Task: estimate the SOGGA result for CeHg (space group Pm-3m).
Answer: mean density of states in a window of roughly ±0.2 eV centred on E$_{F}$ 4.865 states/eV per atom, mean magnitude of the group velocity on the Fermi surface 0.953 10⁵ m/s, spin polarization around the Fermi energy 79.29 % and largest atomic spin magnetic moment 0.934 μB

Task: estimate the HSE06 result for a (110)-oriented slab of Ta$_{3}$Cr (about 9 Å thick, with Mn for the outermost Cr).
Answer: mean density of states in a window of roughly ±0.2 eV centred on E$_{F}$ 0.713 states/eV per atom

Task: estimate the HSE06 result for a (100) slab of SrFeB (space group P4/nmm) (7.4 Å film).
Answer: mean density of states in a window of roughly ±0.2 eV centred on E$_{F}$ 0.348 states/eV per atom, spin polarization around the Fermi energy 26.97 % and largest atomic spin magnetic moment 2.352 μB

Q: What does HSE06 give for the (100) surface of HfNbAu (space group P4/nmm) (8.5 Å film) (remark: doubtful: the average over energy may be far from the value at the Fermi level itself, and can even change the other way)?
A: The mean density of states in a window of roughly ±0.2 eV centred on E$_{F}$ is 0.541 states/eV per atom.

Task: estimate the r²SCAN+rVV10 result for Pd$_{2}$AuCu$_{3}$ (space group P4/mmm).
Answer: mean density of states in a window of roughly ±0.2 eV centred on E$_{F}$ 0.256 states/eV per atom

Q: What does WC give for the (110) surface of Ba2Mg3Pt2 (space group C2/m) (8.0 Å film)?
A: The mean density of states in a window of roughly ±0.2 eV centred on E$_{F}$ is 0.486 states/eV per atom.

Q: What does HSE06 give for Pd5Cu2Sb (space group I4/mmm)?
A: The mean density of states in a window of roughly ±0.2 eV centred on E$_{F}$ is 0.317 states/eV per atom.

Q: What does HISS give for the (100) surface of Fe2AlB2 (space group P4/mbm) (8.3 Å film)?
A: The mean density of states in a window of roughly ±0.2 eV centred on E$_{F}$ is 0.155 states/eV per atom, the spin polarization around the Fermi energy is -15.40 % and the largest atomic spin magnetic moment is 2.334 μB.

Q: What does LDA give for a (100) slab of PtAu$_{3}$ (space group I4/mmm) (6.2 Å film)?
A: The mean density of states in a window of roughly ±0.2 eV centred on E$_{F}$ is 0.448 states/eV per atom.

Task: estimate the PBEsol result for a (001) slab of Ba$_{2}$InO$_{4}$ (space group I4/mmm) (6.6 Å film).
Answer: mean density of states in a window of roughly ±0.2 eV centred on E$_{F}$ 1.391 states/eV per atom

Task: estimate the r2SCAN result for a (110) slab of LaYAgZn (space group F$\bar{4}$3m) (7.7 Å film).
Answer: mean density of states in a window of roughly ±0.2 eV centred on E$_{F}$ 1.009 states/eV per atom

Task: estimate the r2SCAN result for SnSi$_{3}$CGe$_{3}$ (space group R3m).
Answer: mean density of states in a window of roughly ±0.2 eV centred on E$_{F}$ 0.025 states/eV per atom

Task: estimate the HSE03 result for a (100) slab of La$_{2}$NiGaSi$_{2}$ (space group Imm2) (4.1 Å film).
Answer: mean density of states in a window of roughly ±0.2 eV centred on E$_{F}$ 0.631 states/eV per atom

Task: estimate the HSE12 result for a (110) slab of ordered Fe$_{2}$Ga$_{0.5}$Al$_{2.5}$ (space group P4/mmm) (4.1 Å film).
Answer: mean density of states in a window of roughly ±0.2 eV centred on E$_{F}$ 0.202 states/eV per atom, spin polarization around the Fermi energy 39.49 % and largest atomic spin magnetic moment 3.065 μB

Q: What does r2SCAN give for a (100) slab of Ta$_{6}$Nb (space group C2/m) (15.4 Å film)?
A: The mean density of states in a window of roughly ±0.2 eV centred on E$_{F}$ is 1.227 states/eV per atom.

Task: estimate the mTASK result for LaYAu$_{4}$ (space group P4/mmm).
Answer: mean density of states in a window of roughly ±0.2 eV centred on E$_{F}$ 0.381 states/eV per atom

Q: What does PBEsol give for a (100) slab of BaAu$_{2}$InBi (space group I$\bar{4}$m2) (9.4 Å film)?
A: The mean density of states in a window of roughly ±0.2 eV centred on E$_{F}$ is 0.493 states/eV per atom.

Q: What does HSE06+D3(BJ) give for a sheet of PtNb2S4Se2 (space group C2/m) (1 layer)?
A: The mean density of states in a window of roughly ±0.2 eV centred on E$_{F}$ is 0.127 states/eV per atom.

Task: estimate the HISS result for a free-standing 2D crystal of NbCoTe$_{2}$ (space group Cmce) (2 layers).
Answer: mean density of states in a window of roughly ±0.2 eV centred on E$_{F}$ 0.296 states/eV per atom

Task: estimate the r2SCAN result for a (010) slab of Mg$_{2}$La$_{3}$In$_{4}$ (space group C2/m) (5.0 Å film).
Answer: mean density of states in a window of roughly ±0.2 eV centred on E$_{F}$ 0.961 states/eV per atom

Task: estimate the r2SCAN result for a (100) slab of TiVAs (space group P4/nmm) (10.6 Å film).
Answer: mean density of states in a window of roughly ±0.2 eV centred on E$_{F}$ 0.699 states/eV per atom

Task: estimate the LDA result for a (001) slab of Ba$_{2}$VO$_{4}$ (space group I4/mmm) (19.9 Å film).
Answer: mean density of states in a window of roughly ±0.2 eV centred on E$_{F}$ 0.406 states/eV per atom, spin polarization around the Fermi energy 81.11 % and largest atomic spin magnetic moment 0.652 μB

Q: What does r²SCAN+rVV10 give for a (100) slab of LaRhNiGa$_{2}$ (space group P4/nmm) (4.3 Å film) (remark: doubtful)?
A: The mean density of states in a window of roughly ±0.2 eV centred on E$_{F}$ is 0.475 states/eV per atom.

Q: What does PBEsol give for a (001) slab of ScNb$_{2}$O$_{6}$ (space group P2$_{1}$/c) (5.7 Å film)?
A: The mean density of states in a window of roughly ±0.2 eV centred on E$_{F}$ is 0.300 states/eV per atom.